- monoclinic CdHg4ZnS6 in Cm, No. 8, neutral Cu_i, 36-atom host supercell, chemical potentials taken from the elemental phases: PET-OMAD-S (machine-learned potential) energy of formation 0.8 eV
- Pb2FeNbO6 in Amm2, neutral O vacancy (next to 2 Fe), 30-atom cell, from the pure elements: r2SCAN (remark: not the ground state; doubtful: it includes the strain energy of another functional's geometry) energy of formation 3.8 eV
- TcCl3 in C2/m, neutral Cl-on-Tc antisite, 32-atom cell, Cl-rich: rVV10 energy of formation -1.3 eV
- TaMo3S7Te in P3m1, neutral Mo interstitial, 36-atom cell, from the pure elements: rev-vdW-DF2 (remark: doubtful: it includes the strain energy of another functional's geometry) energy of formation 3.0 eV
- HfVS2Se2 in Cm, neutral Se vacancy (next to 1 Hf and 2 V), 36-atom cell, from the pure elements: rVV10 energy of formation 0.8 eV
- ScRhCu4 in F-43m, neutral Rh-on-Cu antisite, 24-atom cell, from the pure elements: PBEsol energy of formation -0.1 eV
- tetragonal Ba2CdH6 in I4/mmm, No. 139, neutral Cd_Ba, 36-atom host supercell, chemical potentials taken from the elemental phases: SevenNet-0 (machine-learned potential) energy of formation 1.8 eV
- Al3B2P3As2 in R3m, neutral As-on-Al antisite (next to 3 As and 1 P), 70-atom cell, from the pure elements: HSE06 (remark: doubtful: it includes the strain energy of another functional's geometry) energy of formation 2.4 eV
- SnGe6Si in Amm2, neutral Ge-on-Si antisite, 32-atom cell, from the pure elements: HSE06 (remark: doubtful: it includes the strain energy of another functional's geometry) energy of formation -0.1 eV
- tetragonal ordered Ba0.75Sr0.25Mg in P4/mmm, No. 123, neutral H_i, 32-atom host supercell, chemical potentials taken from the elemental phases: PBEsol energy of formation -0.5 eV
- orthorhombic Sc2ZrCoCu2Al3 in Amm2, No. 38, neutral V_Zr, 36-atom host supercell, chemical potentials taken from the elemental phases: HSE06 (remark: doubtful: it includes the strain energy of another functional's geometry) energy of formation 3.5 eV
- rhombohedral La2CoSi in R3m, No. 160, neutral V_Si, 28-atom host supercell, chemical potentials taken from the elemental phases: PBEsol energy of formation 2.8 eV